DFT results

Task: estimate the HSE06 hybrid DFT result for DyAlO3 (space group Pnma) (remark: 4f levels left out).
Answer: calculated smallest direct band-gap energy E<sub>g</sub>,dir 7.45 eV

Q: What does r2SCAN meta-GGA give for quaternary Heusler VFeCoAl?
A: The maximum atomic magnetic moment μ<sub>max</sub> is 1.51 μB, the spontaneous magnetization is 0.00 T and the absolute spin polarisation at the Fermi level is 0.00 %.

Q: What does r2SCAN meta-GGA give for Ru2CuAl3 (space group Cmmm)?
A: The ω<sub>p</sub>,mid/ω<sub>p</sub>,max (principal values) is 0.94, the solar absorptance of a flat surface is 47 %, the visible light transmittance of a film 200 nm thick is 0.00 %, the plasmonic figure of merit −ε′/ε″ at 555 nm is 0.00, the optical reflectivity at a wavelength of 555 nm is 48 % and the difference in reflectivity between polarization directions at a wavelength of 555 nm is 11 points.

Q: What does r2SCAN meta-GGA give for the (11-22) facet of lutetium iron boride LuFe<sub>4</sub>B (space group No. 191)?
A: The specific surface energy is 2.30 J m⁻².